{"formula": "tetragonal Y₂BiO₂", "sg": "I4/mmm", "case": "substitutional Zr on the Bi site (ZrBi), substitution level 1/5", "xc": "DFT-PBEsol", "substitution energy E_sub [eV]": 2.95}